With r2SCAN meta-GGA, we obtain for tungsten at the coincidence-lattice interface of iridium (111) with the nitrogen-terminated (0001) face of WC-type TaN (one solute atom per 1.02 nm², matched at 16:13 surface cells, rotated by 13.9°, TaN strained by 2.7% and 2.7%) (remark: not checked against measurements; an idealized interface, with no sites tried inside the TaN) a minimum segregation energy over all sites, relative to a substitutional site in bulk Ir (negative if bound) of -0.32 eV.
With DFT (PBEsol), we obtain for the 16-formula-unit cell of α-PbO₂-phase TiO₂ containing 1 Gd and 1 Ta in place of Ti atoms (lowest arrangement found, stress-free) (remark: the same calculation in r2SCAN+rVV10 missed its lab check; the rutile cell can't hold a distortion that may lower it; the α-PbO2-type cell is partly reconstructed; these methods wrongly put other TiO2 phases below rutile; the α-PbO2-type cell's phonons weren't tested) an E_rel (rutile reference) of -49.0 meV per formula unit.
With PBEsol ΔSCF on r2SCAN+rVV10 geometries, we obtain for a C atom (in CO; bonded to O, and to 3 Cu of the surface) of the adsorbed product of the step W(CO)6 → W(CO)5* + CO* on bare Cu(111) slab (coverage 1.14 per nm²) (remark: its lab check passed, but had no case like this; the product may have lower forms) a C 1s BE (vs. EF, one-point calibration to experiment) of 285.75 eV.
With harmonic transition-state theory on rev-vdW-DF2, we obtain for the cyclo[CH(SiCl₂)CHCHCHCH](a) → Cp(a) + SiCl₂(a) step on a Mo₅Si₃(110) slab with Si termination (remark: this method missed its lab check on barriers) a log10(k1/s⁻¹), forward step, T = 200 °C of 3.8, a log10(k1/s⁻¹), forward step, T = 300 °C of 5.5, a log10(k1/s⁻¹), forward step, T = 400 °C of 6.7 and a log10 of the site-normalized backward rate constant in s⁻¹ at unit coverages, 300 °C of 7.3.
With HSE06-D3(BJ)//r2SCAN+rVV10, we obtain for the etch reaction LiF(s) + DME(g) → LiF(DME)(g) (DME = 1,2-dimethoxyethane) of LiF bulk phase (Fm-3m) (remark: only r2SCAN+rVV10 has a lab check's verdict) an energy change of the overall reaction per etched atom of 1.93 eV.
Calculations on Te at the Cu(111)/β-Si₃N₄(0001) coincidence interface (one solute atom per 0.50 nm², matched at 9:1 surface cells, rotated by 0°, Si3N4 strained by -0.3% and -0.3%) with RPBE (remark: the same calculation in r2SCAN missed its lab check; an idealized interface, with no sites tried inside the Si3N4; the conductor would break within itself first; the fracture surfaces are metastable) yield a change in Griffith work of interfacial separation per solute atom (Rice-Wang, negative if embrittling), solute on the copper fracture surface of -1.67 eV.
With HSE06 hybrid DFT, we obtain for a vanadium-for-titanium substitution in rutile TiO₂ (P4₂/mnm) (charge 0, spin 1/2, about C2v symmetry, nucleus: Ti with 6 O at 1.94 to 1.98 Å, 3.58 Å from the atom with the most spin, mean of 4 alike) (remark: hardly checked against measurements for such a metal; its structure isn't quite that of the measured centre) an isotropic part of the ⁴⁷Ti hyperfine tensor of -2.11 MHz and an axial component of the ⁴⁷Ti hyperfine tensor, (A∥ − a_iso)/2 of -0.29 MHz.
Calculations on an ordered monolayer of the carboxylic acid C19H38O2 (R-COOH → RCOO* + ½ H2, R = octadecyl) on adsorbate-free Al(111) surface (3.63 molecules per nm², 1 per cell) with rev-vdW-DF2 yield a number of tail bonds in the gauche conformation of 0 per cell, an average number of molecule–surface bonds of 2 per molecule and an avg. bond length, adsorbate O to substrate Al of 1.92 Å.
With r2SCAN on HSE06 geometries, we obtain for the complex formed by an aluminum-for-gallium substitution and an iron-for-gallium substitution in β-Ga₂O₃ (C2/m) (charge +1, spin 2, on the Ga site with 6 O at a mean 2.00 Å and the Ga site with 6 O at a mean 2.00 Å, about C1 symmetry, nucleus: O with 2 Ga at 1.84 to 1.94 Å and 1 Fe at 1.97 Å, 1.97 Å from the atom with the most spin) (remark: the ground state is unsure; in a test radical the isotropic part was over 25% off the all-electron value) an isotropic ¹⁷O HFCC of -23.4 MHz and an anisotropic part b of the ¹⁷O hyperfine interaction (A∥ = a_iso + 2b) of -4.04 MHz.
With HSE06 hybrid DFT, we obtain for the complex formed by a zirconium-for-hafnium substitution and a native oxygen interstitial in orthorhombic HfO₂ (Pca2₁) (charge -1, spin 1/2, about C1 symmetry, nucleus: O with 1 O at 2.00 Å, 2 Hf at 2.06 to 2.07 Å and 1 Zr at 2.32 Å, part of the defect, 2.0 Å from the atom with the most spin) (remark: this charge is never the stable one; the electron may be partly the host's own) a ¹⁷O HFC principal value Aii (lowest in magnitude) of -28.2 MHz, a ¹⁷O principal hyperfine coupling constant (middle by magnitude) of -28.7 MHz, a ¹⁷O HFC principal value Aii (greatest in magnitude) of -210 MHz and a core-polarization contribution to the ¹⁷O isotropic hyperfine coupling constant of 51.6 MHz.
Calculations on a Ga atom (bonded to 5 O at 1.87 to 2.13 Å) in a-InGaO (In:Ga = 1:5) (defect-free, quenched sample 3) with HSE06 on r2SCAN geometries (remark: such values missed their lab check; a learned potential made the glass) yield a NQCC C_Q for Ga-71 of -18.0 MHz.
Calculations on monoclinic P21/c ZrO₂ co-doped with Zn (6.25%) and W (6.25%) on the cation sublattice (stress-free, one quasi-random Zr28Zn2W2O64 cell) with HSE06 hybrid DFT yield a ⟨ε^S⟩, static relative permittivity of 21.0, a lowest eigenvalue of the clamped static dielectric tensor of 17.3, an ε2^S (static, ε1^S ≤ ε2^S ≤ ε3^S, principal values) of 22.1 and an ε_max^S (static, largest principal value) of 23.5.
With HSE06 on r2SCAN geometries, we obtain for an O atom (bonded to 1 In and 2 Ga; 3.77 Å from the defect) at interstitial H (charge -1; as H on metal; nearest metals In at 1.8 Å, In at 2.0 Å, Ga at 2.7 Å, Ga at 2.9 Å and Ga at 3.0 Å) in a-InGaO (In:Ga = 1:2) (remark: such values missed their lab check; a learned potential made the glass; usually not the lowest form at this charge) a ¹⁷O C_Q of 5.60 MHz.
Calculations on SiBr₃Cl(ads) → SiBr₃(ads) + Cl(ads) on HfSi(210) (Si termination, b < c < a setting) with harmonic transition-state theory on r2SCAN+rVV10//rev-vdW-DF2 (remark: the same calculation in rev-vdW-DF2 missed its lab check on barriers; the path may rise further; only an estimate, as no saddle converged; further bonds break past the saddle) yield a log10(k1/s⁻¹), forward step, T = 200 °C of 12.1, a log10(k1/s⁻¹), forward step, T = 300 °C of 12.1, a log10(k1/s⁻¹), forward step, T = 400 °C of 12.1, a log10 of the site-normalized backward rate constant in s⁻¹ at unit coverages, 300 °C of -8.9 and a log10 of the probability of reaction per surface impingement from the gas at 300 °C of 0.0.
With r2SCAN meta-GGA, we obtain for Zn₂SnO₄ (P₄₁₂₂) with Si at 1.5×10²¹ cm⁻³ on 6.25% of Zn sites (periodic array of neutral dopants, site beside 4 O, at the undoped r2SCAN lattice, site symmetry 2, no spin-orbit coupling) (remark: the same calculation in HSE06 missed its lab check; another form is close in energy, and other methods may prefer it) a calculated energy gap change of the dopant-free host with an equal number of excess electrons in a homogeneous neutralizing background of -0.042 eV, an optical band gap widening (undoped host, same electron concentration, jellium background) of 1.892 eV, an optical mass of the pristine host at the same free-electron density with compensating jellium of 0.586 m_0 and an unscreened plasma energy Ep of the undoped host with an equal conduction-electron density on a uniform positive background of 2.70 eV.
Calculations on the aqueous cleavage of the Sn-O bond of Sn(CH3)(OH)2-OSn(OH)2CH3 (a cluster model of a tin-oxo resist) by H2O2 (keeping its O-O bond) (3 further explicit waters, etchant at 1 mol/L, a path on which the metal first binds the new group) with ωB97M-V/SMD//B3LYP-D4 (remark: this method missed its lab check; includes the metal's uptake of water; the metal may hold too few waters; forms with a further bridge, which can be much lower, were left out) yield an electronic energy of the product complex relative to the isolated reactants of -76.4 kJ/mol.
With HSE06-D3(BJ)//r2SCAN+rVV10, we obtain for the reaction GaH(g) → GaH* (adsorption of a growth species) on AlN(0001) with adsorbed H (H on three top atoms in four, 1.00 nm² cell) (remark: not checked against measurements) an E_ads (negative for exothermic adsorption) of -2.97 eV.
Calculations on the surface reaction AlH₂(CH₃)_ads → AlH₂_ads + CH₃_ads on NiAl(100), Al termination with optB88-vdW//rev-vdW-DF2 (remark: the same calculation in rev-vdW-DF2 missed its lab check; no saddle was found on the path) yield an activation energy along the proposed path, from the adsorbed reactant of 0.64 eV and a peak energy of the proposed reaction pathway with respect to the gaseous reactant of -2.10 eV.
Calculations on a beryllium-for-silicon substitution in 3C-SiC (F4̄3m) (net spin 1 μB at charge -1 and 0 μB at charge -2) with HSE06 + one-dimensional multiphonon theory (remark: from an extrapolated curve; other routes probably dominate; near or past the s-wave limit, so it only shows fast capture; such values missed their lab check badly, and real capture can be far faster) yield a direct multiphonon hole capture cross-section at 150 K, charge state -2 of 1.3e-14 cm².
With r2SCAN meta-GGA, we obtain for a Zn atom (bonded to 4 O at 1.92 to 2.03 Å) in amorphous In-Ga-Zn-O (In:Ga:Zn = 10:1:1) (defect-free, quenched sample 5) (remark: such values missed their lab check; a learned potential made the glass) a ⁶⁷Zn quadrupolar coupling constant C_Q of 19.1 MHz and a quadrupolar asymmetry parameter ηQ of 0.24.
With LAK on r2SCAN+rVV10 geometries, we obtain for 2H-WSe2 (P63/mmc) with P on 2.08% of the Se sites (6.7×10²⁰ cm⁻³) (bulk layered crystal, periodic array of neutral dopants, at the undoped r2SCAN+rVV10 lattice, no spin-orbit coupling) (remark: not checked against measurements) an energy shift of the top of the valence band on doping, with the cores of the host atoms lined up of 0.122 eV, a spectral weight PKm(k) of the valence band edge state of 90 %, a P-projected weight of the valence-band edge of 4.8 %, a doping-induced conduction band edge shift (aligned at the host cores) of 0.035 eV, a Bloch spectral weight of the CB edge of 98 % and a P character of the CBM of 0.2 %.
With r2SCAN+rVV10//rev-vdW-DF2, we obtain for the reaction Mo(CH2CHCH2)Cp(CO)2* → Mo(CH2CHCH2)(CO)2* + (Cp)* on Mo(321) precovered with 10.8 O per nm² (1.67 nm² cell) (remark: the same calculation in rev-vdW-DF2 missed its lab check on clean surfaces' barriers; an adsorbed state may be short-lived; it may split as it lands; the barrier may be far too high, as the path may not begin at the reactant's lowest pose; the layer rearranges into a higher form than its reference, and a lower one may exist; the path may rise further; only an estimate, as no saddle converged) an activation barrier relative to the adsorbed reactant of 0.91 eV.
With r2SCAN+rVV10, we obtain for a platinum-for-aluminum substitution in cubic In₃AlAs₄ (P4̄3m) (an ordered alloy) (remark: the spin is unsure) a number of unpaired electrons in the +2 charge state of 1 and an on-site magnetic moment of Pt in the +2 charge state, integrated over the PAW sphere of 0.21 Bohr magnetons.
Calculations on an N atom (in NH2; bonded to 2 H, and to Ga of the surface) of the adsorbed product of the step NH3 → NH2* + H* (NH3 dissociates at a bond to H) on GaAs(110) (clean surface) (coverage 0.74 per nm²) with r2SCAN on r2SCAN+rVV10 geometries (remark: the product may have lower forms) yield a ground-state QTAIM charge of N of -1.35 e, a Bader charge on core-ionised N, counting the hole's positive charge of -1.26 e and an extra electrons in the adsorbate's Bader volumes with the core hole relative to the ground state (overestimate of charge transfer) of 0.38.